{"formula": "As1 Li1 Mo1 S1", "sg": "P63mc, hexagonal", "xc": "r²SCAN+rVV10", "formation energy [eV atom⁻¹]": -0.84}
{"formula": "Ge4 Ni1", "sg": "P-3m1, trigonal", "xc": "r²SCAN", "mean atomic volume [Å³ per atom]": 18.5}
{"formula": "Ag1 Li2 O4 Si1", "sg": "P42/m, tetragonal", "xc": "r²SCAN", "shear modulus of elasticity [GPa]": 34, "modulus of elasticity in tension [GPa]": 90}
{"formula": "Ga1 Mn2 Ni3", "sg": "P63/mmc, hexagonal", "xc": "r²SCAN", "shear modulus of elasticity [GPa]": 74, "modulus of elasticity in tension [GPa]": 191}